First-principles data

VFeCu in Cmcm
functional: r2SCAN
ħω_p: 4.37 eV
rms Fermi velocity ⟨v_F²⟩^(1/2): 4.03 ×10⁵ m/s
product of electrical resistivity ρ and carrier mean free path λ: 11.2 ×10⁻¹⁶ Ω m²
min. plasma freq.: 3.10 eV
maximum plasma energy ħω_p: 5.23 eV
resistivity–mean free path product along the best axis: 8.01 ×10⁻¹⁶ Ω m²

orthorhombic Nb2NiSe5 in Cmcm, No. 63
functional: r²SCAN+rVV10
ħω_p: 1.17 eV
rms Fermi velocity ⟨v_F²⟩^(1/2): 2.44 ×10⁵ m/s
product of electrical resistivity ρ and carrier mean free path λ: 101 ×10⁻¹⁶ Ω m²
min. plasma freq.: 0.27 eV
maximum plasma energy ħω_p: 1.88 eV
resistivity–mean free path product along the best axis: 41.4 ×10⁻¹⁶ Ω m²

Ca2IrZn3Ga4 in P-4m2
functional: r2SCAN
ħω_p: 5.22 eV
rms Fermi velocity ⟨v_F²⟩^(1/2): 7.06 ×10⁵ m/s
product of electrical resistivity ρ and carrier mean free path λ: 13.5 ×10⁻¹⁶ Ω m²
min. plasma freq.: 3.27 eV
maximum plasma energy ħω_p: 5.96 eV
resistivity–mean free path product along the best axis: 10.5 ×10⁻¹⁶ Ω m²

Ca6AgSi2 in Immm
functional: r2SCAN
ħω_p: 1.69 eV
rms Fermi velocity ⟨v_F²⟩^(1/2): 2.85 ×10⁵ m/s
product of electrical resistivity ρ and carrier mean free path λ: 54.4 ×10⁻¹⁶ Ω m²
min. plasma freq.: 1.05 eV
maximum plasma energy ħω_p: 2.22 eV
resistivity–mean free path product along the best axis: 35.6 ×10⁻¹⁶ Ω m²

tetragonal AgGaTi2 in P4/mmm, No. 123
functional: r2SCAN
ħω_p: 3.41 eV
rms Fermi velocity ⟨v_F²⟩^(1/2): 3.28 ×10⁵ m/s
product of electrical resistivity ρ and carrier mean free path λ: 15.3 ×10⁻¹⁶ Ω m²
min. plasma freq.: 2.80 eV
maximum plasma energy ħω_p: 3.67 eV
resistivity–mean free path product along the best axis: 13.5 ×10⁻¹⁶ Ω m²

orthorhombic PtRhRuTa in Pmmm, No. 47
functional: r2SCAN
ħω_p: 5.26 eV
rms Fermi velocity ⟨v_F²⟩^(1/2): 6.03 ×10⁵ m/s
product of electrical resistivity ρ and carrier mean free path λ: 11.3 ×10⁻¹⁶ Ω m²
min. plasma freq.: 4.81 eV
maximum plasma energy ħω_p: 5.86 eV
resistivity–mean free path product along the best axis: 9.09 ×10⁻¹⁶ Ω m²

Sr2IrAu3Sn4 in P-4m2
functional: r2SCAN
ħω_p: 4.78 eV
rms Fermi velocity ⟨v_F²⟩^(1/2): 6.71 ×10⁵ m/s
product of electrical resistivity ρ and carrier mean free path λ: 15.4 ×10⁻¹⁶ Ω m²
min. plasma freq.: 2.92 eV
maximum plasma energy ħω_p: 5.47 eV
resistivity–mean free path product along the best axis: 11.5 ×10⁻¹⁶ Ω m²

orthorhombic Ag9Al2La3 in Immm, No. 71
functional: r2SCAN
ħω_p: 3.24 eV
rms Fermi velocity ⟨v_F²⟩^(1/2): 4.08 ×10⁵ m/s
product of electrical resistivity ρ and carrier mean free path λ: 20.7 ×10⁻¹⁶ Ω m²
min. plasma freq.: 2.64 eV
maximum plasma energy ħω_p: 3.80 eV
resistivity–mean free path product along the best axis: 16.5 ×10⁻¹⁶ Ω m²

Ca2Ni3RuGe4 in P-4m2
functional: r2SCAN
ħω_p: 4.15 eV
rms Fermi velocity ⟨v_F²⟩^(1/2): 5.18 ×10⁵ m/s
product of electrical resistivity ρ and carrier mean free path λ: 15.8 ×10⁻¹⁶ Ω m²
min. plasma freq.: 3.28 eV
maximum plasma energy ħω_p: 4.52 eV
resistivity–mean free path product along the best axis: 13.0 ×10⁻¹⁶ Ω m²

tetragonal AlCLa2Y in P4/mmm, No. 123
functional: r2SCAN
ħω_p: 1.56 eV
rms Fermi velocity ⟨v_F²⟩^(1/2): 2.45 ×10⁵ m/s
product of electrical resistivity ρ and carrier mean free path λ: 54.9 ×10⁻¹⁶ Ω m²
min. plasma freq.: 1.49 eV
maximum plasma energy ħω_p: 1.60 eV
resistivity–mean free path product along the best axis: 54.2 ×10⁻¹⁶ Ω m²

CuAu6Al2 in Fmmm
functional: r2SCAN
ħω_p: 7.69 eV
rms Fermi velocity ⟨v_F²⟩^(1/2): 11.6 ×10⁵ m/s
product of electrical resistivity ρ and carrier mean free path λ: 9.96 ×10⁻¹⁶ Ω m²
min. plasma freq.: 7.64 eV
maximum plasma energy ħω_p: 7.74 eV
resistivity–mean free path product along the best axis: 9.67 ×10⁻¹⁶ Ω m²

monoclinic CeCsPdS3 in P2_1/m, No. 11
functional: r²SCAN+rVV10
ħω_p: 1.38 eV
rms Fermi velocity ⟨v_F²⟩^(1/2): 3.02 ×10⁵ m/s
product of electrical resistivity ρ and carrier mean free path λ: 78.2 ×10⁻¹⁶ Ω m²
min. plasma freq.: 0.10 eV
maximum plasma energy ħω_p: 2.35 eV
resistivity–mean free path product along the best axis: 26.9 ×10⁻¹⁶ Ω m²